| Formula | Method | Remark | Energy of formation (E_form) [eV/atom] |
|---|---|---|---|
| Ga15Ge11Se74 glass | r2SCAN+D3 | a learned potential made the glass | -0.241 |
| amorphous As37Si11.5Se51.5 | r2SCAN+D3 | a learned potential made the glass | -0.133 |
| MgSiOxNy glass (Mg:Si = 63:37, O:N = 92:8) | r2SCAN | a learned potential made the glass | -2.753 |
| SiTiOxNy glass (Si:Ti = 91:9, O:N = 90:10) | r2SCAN | a learned potential made the glass | -2.688 |
| Ge26Se74 glass | r2SCAN+D3 | a learned potential made the glass | -0.138 |
| amorphous Sb15Te85 | r2SCAN+D3 | a learned potential made the glass | 0.0613 |
| SiTiOxNy glass (Si:Ti = 92:8, O:N = 61:39) | r2SCAN | a learned potential made the glass | -2.086 |
| amorphous As24Ge11.5Te64.5 | r2SCAN+D3 | a learned potential made the glass | 0.0914 |
| amorphous As39Sb6Se33Te22 | r2SCAN+D3 | a learned potential made the glass | 0.0192 |
| SiYTaOxNy glass (Si:Y:Ta = 63:25:12, O:N = 71:29) | r2SCAN | a learned potential made the glass | -2.522 |
| SiOxNy glass (O:N = 63:37) | r2SCAN | a learned potential made the glass | -2.113 |
| SrSiOxNy glass (Sr:Si = 51:49, O:N = 83:17) | r2SCAN | a learned potential made the glass | -2.793 |
| Ga5Ge32Te63 glass | r2SCAN+D3 | a learned potential made the glass | 0.00534 |
| As9S85Si6 glass | r2SCAN+D3 | a learned potential made the glass | -0.0786 |
| Ga12Ge11.5Sb24Se8.4Te44.1 glass | r2SCAN+D3 | a learned potential made the glass | -0.0981 |
| Ge24S13.4Sb22Si6Te34.6 glass | r2SCAN+D3 | a learned potential made the glass | -0.0444 |